First-principles data

Ni2AgIn2 (P3m1), (11-20) face, slab thickness = 4.3 Å by HSEsol (remark: doubtful: it includes the strain energy of another functional's geometry) -> specific surface energy 1.19 J m-2
Sc2HfIr2 (P-3m1), (11-20) face, slab thickness = 8.9 Å by PET-OMAD-S (machine-learned potential) -> specific surface energy 1.74 J m-2
SrPtTeO6 (P312) by GGA-PBEsol -> min. optical phonon freq. at Γ (imag. as negative) 123.6 cm⁻¹
YZr2Zn9 (C2/m), Na_Zr, 1 of 6 replaced by r2SCAN+SOC -> DOS near EF (about ±0.4 eV) 0.526 states/eV per atom
Sr2Rh3Sb4 (Fmmm), (001) face, slab thickness = 19.9 Å by HSE06 -> WF 3.61 eV
CsNaCd2Sb2 (P-3m1), (11-20) face, slab thickness = 4.8 Å by r²SCAN -> specific surface energy 0.32 J m-2
Sr2CaGa2Ge2 (Immm) by r2SCAN+SOC (remark: doubtful: it includes the strain energy of another functional's geometry) -> formation energy per atom -0.68 eV/atom
KAlSiO4 (I-4), Si_i^{0}, 28-atom host supercell by TASK -> net spin magnetization integrated over the cell 2 μ_B, largest atomic spin magnetic moment 0.622 μ_B